Simulation summary

r2SCAN ΔSCF on r2SCAN+rVV10 geometries gives a C atom (bonded to 3 C, and to Hf of the surface) of intact adsorbed Ru(EtCp)2 on pristine monoclinic HfO₂(001) (θ = 0.95 nm⁻²) (remark: not checked against measurements; the surface is metastable, as it has a lower form; partly dissociated, with a bond stretched by over 18%; a bond of the surface opens; less sure, as electrons probably drifted into a level that the hole pulls down) a core-level C 1s binding-energy shift (relative to C bonded to 3 C and Ru in gaseous Ru(EtCp)2) of -0.11 eV and a final-state (screening) part of the C 1s shift (relative to C bonded to 3 C and Ru in gaseous Ru(EtCp)2) of -1.25 eV.
r2SCAN gives an O atom (bonded to 3 In and 1 Zn; 2.74 Å from the defect) at an O vacancy (charge 0; the missing O was bonded to 2 In, 1 Ga and 1 Zn; nearest metals Ga at 1.4 Å, In at 2.0 Å, In at 2.2 Å, Zn at 2.6 Å and Ga at 3.2 Å) in a-InGaZnO (In:Ga:Zn = 3:1:1) (remark: such values missed their lab check; a learned potential made the glass; it may ionize in a larger cell) a quadrupole coupling C_Q of ¹⁷O of 3.02 MHz and a field-gradient asymmetry η of 0.56.
r2SCAN on r2SCAN+rVV10 geometries gives the reaction Si-O + H2S → Si-SH + H-O of one molecule with one Si-O bond in HfSiO₄ in non-crystalline form (scissile Si–O bond of 1.61 Å, picked for low TS and product energy, attacked Si bound to 4 O, leaving O bound to 1 Si and 1 Hf at an angle of 137° to the bond) (remark: barely checked against measurements; a learned potential made the glass; other bonds change too; probably about 0.2 eV too low, to judge by coupled cluster on molecules; the search is unsure in glasses with a metal; the highest of 2 saddles; includes the molecule's move from another atom, where it may react more easily; the attacked bond doesn't fully break; a higher saddle may lie on the way) an activation barrier (from the molecule's lowest state beside the bond) of 0.58 eV.
TASK on r2SCAN geometries gives Zn₂SnO₄ (P₄₁₂₂) with 12.5% of the Zn sites occupied by Al (3.1×10²¹ cm⁻³) (uncharged dopants in a regular array, each next to 6 oxygen atoms, r2SCAN lattice as before doping, SOC ignored) (remark: the same calculation in HSE06 missed its lab check) a calculated change in the band gap (undoped host with as many electrons in jellium) of -0.104 eV, a rise of the absorption edge (undoped host with as many electrons in jellium) of 1.738 eV, an optical effective mass (undoped host with as many electrons in jellium) of 0.605 m_e and a unscreened plasma energy (undoped host with as many electrons in jellium) of 2.65 eV.
r2SCAN predicts that Al substituting for Co at the coincidence interface of B20 CoSi(001) with O-terminated α-quartz SiO2(0001) (substituting for Co 1.3 Å from the interface plane, one solute atom per 1.54 nm², matched at 8:7 surface cells, rotated by 0°, SiO2 strained by 2.9% and 1.8%) (remark: not checked against measurements; an idealized interface, with no sites tried inside the SiO2; the partner has distorted; r2SCAN probably overstates its magnetism; the host has moments that may be an artifact; the interface was relaxed in a higher electronic state) has a segregation energy from a substitutional site in bulk CoSi (negative if bound) of -2.16 eV.
RPBE//rev-vdW-DF2 predicts that the surface reaction SiH₄* + F* ⟶ SiH₃* + HF* over Si-terminated TaSi₂(10-12) with 15.7 nm⁻² of preadsorbed F (1.53 nm² of surface per periodic cell) (remark: not checked against measurements; the surface itself rearranges; the layer rearranges into a lower form than its reference; an adsorbed state may be short-lived; it may split as it lands; the layer rearranges into a higher form than its reference, and a lower one may exist; the layer has a lower arrangement that the search missed; the search may have missed a lower arrangement of the layer; may include a further rebuilding of the surface) has a reaction energy (each species adsorbed separately) of 1.55 eV.
harmonic transition-state theory on rev-vdW-DF2 predicts that the surface reaction CH₃NH(a) → CH₂NH(a) + H(a) on the Si termination of HfSi(210) (unit cell axes b < c < a) (remark: this method missed its lab check on barriers) has a log10 of the forward rate constant in s⁻¹ (200 °C) of 5.2, a log10 of the forward rate constant in s⁻¹ (300 °C) of 6.6, a log10 of the forward rate constant in s⁻¹ (400 °C) of 7.5 and a log10 of the backward rate constant in s⁻¹ (300 °C, per site at unit coverages) of 7.3.
HISS gives an Au dopant on a Hf site in HfZrO₄ (space group Pc) (total spin moment of 0 μB in the -3 charge state and 1 μB in the -4 charge state) (remark: it has rearranged away from the named sites; one charge is never the lowest (negative U); the host also self-traps holes; such values missed their lab check) a vertical emission energy if radiative (hole capture at charge -4) of 4.35 eV.
BEEF-vdW + harmonic transition-state theory on rescaled rev-vdW-DF2 geometries and vibrations predicts that inward hopping of F atoms at the stepped (211) facet of Rh (θ_F = 1.4 atoms/nm², lowest surface minimum → lowest subsurface minimum ≤ 2.15 Å deep) (remark: not checked against measurements; the saddle leads to a state with a displaced host atom) has a log10 of the rate constant in s⁻¹ (200 °C) of -30.2, a log10 of the rate constant in s⁻¹ (300 °C) of -22.8 and a log10 of the rate constant in s⁻¹ (400 °C) of -17.6.
rev-vdW-DF2 gives NH₂ adsorbed on the silicon-terminated (112) face of tetragonal MoSi₂ already carrying 16.9 silicon adatoms per square nanometer (1.24 nm² of surface per periodic cell) (remark: the surface itself rearranges; the layer rearranges into a lower form than its reference) a shortest bond from adsorbate N to surface Si of 1.95 Å.
r2SCAN gives an O atom (bonded to 3 In and 1 Ga; to 3 In without the defect; 3.44 Å from the defect) at an O vacancy (charge 0; the missing O was bonded to 2 In and 2 Ga; nearest metals In at 1.7 Å, Ga at 1.7 Å, In at 2.1 Å, Ga at 2.9 Å and Ga at 3.6 Å) in amorphous ternary oxide containing indium and gallium in a mole ratio of 2 to 1 (remark: such values missed their lab check; a learned potential made the glass; includes a lasting rearrangement of the glass) a quadrupole coupling C_Q of ¹⁷O of 3.76 MHz and a field-gradient asymmetry η of 0.52.
PBEsol ΔSCF on r2SCAN+rVV10 geometries gives a C atom (in C8H20N2Si; bonded to 3 H and C; C-C 1.53 Å; one of 5 alike) of reacted SiH2(NHtBu)2 (split into C8H20N2Si (on O and Ru) and 2 × H (on Ru)) on Ru(0001), with a quarter layer of O in hcp hollows (2×2) (coverage 0.57 per nm²) (remark: its lab check passed, but had no case like this; other products may be lower) a core-level C 1s binding energy (from the Fermi level, calibrated to one measured line) of 284.50 eV.
PBEsol on r2SCAN geometries predicts that a single interstitial Ag atom in a-HfO₂ (q = +1, midgap Fermi level, mean over the most stable site in each supercell) (remark: not checked against measurements; a learned potential made the glass; the glass settled further in some cells) has a solution energy (against bulk Ag) of 1.30 eV and a solution energy (against a free Ag atom) of -1.78 eV.
r2SCAN predicts that N on O's site in monoclinic ZrO2 (space group P21/c) (on the O site with 3 Zr neighbours at a mean 2.09 Å, net spin 0 μB at charge +3 and 1 μB at charge +2, in a metastable form at charge +3) (remark: one charge is never the lowest (negative U); a lower electronic state was found; such energies were too low in their lab check) has a vertical emission energy if radiative (electron capture at charge +3) of 2.96 eV.
r2SCAN gives h-BN-like ZnS with 50% Mg substitution on the cation sublattice, layers constrained to be planar (0 GPa, Zn₂₄Mg₂₄S₄₈ quasirandom supercell, single configuration) (remark: the same calculation in HSE06 missed its lab check) a calculated band gap (counting any defect levels) of 2.34 eV.
PBEsol on HSE06 geometries gives an As dopant on a N site adjacent to a F dopant on a N site in GaN (charge +1, spin 1/2, about C1 symmetry, nucleus: Ga with 4 N at 1.93 to 1.95 Å, 5.1 Å from the atom with the most spin) (remark: this charge is never the stable one) a quadrupole coupling eQVzz/h of ⁶⁹Ga of -5.43 MHz and a net spin on the atom (in its Voronoi cell) of 0.008 electrons.